CaBiGa2O6 (space group R3) by r2SCAN → mean Bader charge (Ca) 1.62 e, mean Bader charge (Bi) 2.14 e, mean Bader charge (Ga) 2.00 e, mean Bader charge (O) -1.29 e
ScMg₂Ag₃ (space group P4/mmm) by r2SCAN → mean Bader charge (Sc) 1.55 e, mean Bader charge (Mg) 1.54 e, mean Bader charge (Ag) -1.54 e
C₂₈H₂₀CuN₆O₈S₂ (space group P1̄) by r2SCAN+rVV10 → mean Bader charge (Cu) 1.16 e, mean Bader charge (C) 0.23 e, mean Bader charge (O) -0.86 e, mean Bader charge (N) -0.76 e, mean Bader charge (H) 0.17 e, mean Bader charge (S) 0.28 e
TiRh₂Zn (space group P4/mmm) by r2SCAN → mean Bader charge (Ti) 1.52 e, mean Bader charge (Rh) -0.91 e, mean Bader charge (Zn) 0.29 e
chalcopyrite silver indium sulfide (space group I4̄2d) by r2SCAN → mean Bader charge (Ag) 0.43 e, mean Bader charge (In) 1.35 e, mean Bader charge (S) -0.89 e
Sc14HfTi (space group Amm2) by r2SCAN → mean Bader charge (Hf) -3.15 e, mean Bader charge (Ti) -1.69 e
Ti₃VO₈ (space group C222) by r2SCAN+U → mean Bader charge (Ti) 2.39 e, mean Bader charge (V) 2.18 e, mean Bader charge (O) -1.17 e
Y₇NiSe₅ (space group Cmcm) by r2SCAN → mean Bader charge (Y) 1.55 e, mean Bader charge (Ni) -2.64 e, mean Bader charge (Se) -1.64 e
Rb₂LiMoF₆ (space group Fm3̄m) by r2SCAN+U → mean Bader charge (Rb) 0.90 e, mean Bader charge (Li) 0.93 e, mean Bader charge (Mo) 2.13 e, mean Bader charge (F) -0.81 e
YRh₆Si₄ (space group P6̄m2) by r2SCAN → mean Bader charge (Y) 1.81 e, mean Bader charge (Rh) -0.75 e, mean Bader charge (Si) 0.68 e
InTi₄S₈ (space group R3̄m) by r2SCAN → mean Bader charge (In) 1.11 e, mean Bader charge (Ti) 1.80 e, mean Bader charge (S) -1.04 e
SrAg₂ZnF₈ (space group P1̄) by r2SCAN → mean Bader charge (Ag) 1.25 e, mean Bader charge (Sr) 1.74 e, mean Bader charge (Zn) 1.54 e, mean Bader charge (F) -0.72 e
V2MoB4 (space group Immm) by r2SCAN → mean Bader charge (V) 1.11 e, mean Bader charge (Mo) 1.03 e, mean Bader charge (B) -0.81 e
InUI₆ (space group C2/m) by r2SCAN+rVV10 → mean Bader charge (In) 1.15 e, mean Bader charge (U) 1.90 e, mean Bader charge (I) -0.51 e
SrCo₂F₆ (space group P3̄1m) by r2SCAN+U → mean Bader charge (Sr) 1.75 e, mean Bader charge (Co) 1.54 e, mean Bader charge (F) -0.81 e
Cs₃Rb(O₂)₄ (space group I4̄2m) by r2SCAN+rVV10 → mean Bader charge (Cs) 0.88 e, mean Bader charge (Rb) 0.90 e, mean Bader charge (O) -0.44 e
C₄H₅N₃ (space group C2/c) by r2SCAN+rVV10 → mean Bader charge (C) 0.71 e, mean Bader charge (H) 0.23 e, mean Bader charge (N) -1.33 e
CuGaICl3 (space group P1) by r2SCAN+rVV10 → mean Bader charge (Cu) 0.59 e, mean Bader charge (Ga) 1.47 e, mean Bader charge (I) -0.30 e, mean Bader charge (Cl) -0.59 e
Sc₂Zr₂CBi₂ (space group I4/mmm) by r2SCAN → mean Bader charge (Sc) 1.48 e, mean Bader charge (Zr) 1.31 e, mean Bader charge (C) -2.29 e, mean Bader charge (Bi) -1.63 e
Gd2SnI2 (space group P-3m1) by r2SCAN+rVV10 → mean Bader charge (Gd) 1.62 e, mean Bader charge (Sn) -1.84 e, mean Bader charge (I) -0.70 e
C₁₆H₁₈NPS₂ (space group P1̄) by r2SCAN+rVV10 → mean Bader charge (C) -0.10 e, mean Bader charge (H) 0.07 e, mean Bader charge (P) 2.55 e, mean Bader charge (N) -1.28 e, mean Bader charge (S) -0.47 e
C16H14Cr2O4Se (space group C2/c) by r2SCAN+rVV10 → mean Bader charge (Cr) 1.18 e, mean Bader charge (H) 0.07 e, mean Bader charge (C) 0.12 e, mean Bader charge (O) -1.22 e, mean Bader charge (Se) -0.48 e
CuScTiS4 (space group Imma) by r2SCAN → mean Bader charge (Cu) 0.64 e, mean Bader charge (Sc) 1.85 e, mean Bader charge (Ti) 1.86 e, mean Bader charge (S) -1.09 e
SrAgSn₄ (space group P2₁/m) by r2SCAN → mean Bader charge (Sr) 1.38 e, mean Bader charge (Ag) -0.44 e, mean Bader charge (Sn) -0.23 e